DFT results

compound; space group; case; method; smallest gallium–arsenic separation at maximum stress between atoms that were neighbours at zero strain [Å]; d_max(Ga–As) at peak stress over pairs that are neighbors at zero strain [Å]; smallest zinc–arsenic separation at maximum stress between atoms that were neighbours at zero strain [Å]; d_max(Zn–As) at peak stress over pairs that are neighbors at zero strain [Å]
gallium arsenide; F-43m; ordered alloy formed by replacing 1 out of every 8 Ga atoms with Zn, charge-neutral Ga7ZnAs8 cell with F-43m symmetry, under [111] uniaxial tensile stress, remaining stresses zero; r²SCAN; 2.47; 2.89; 2.5; 2.71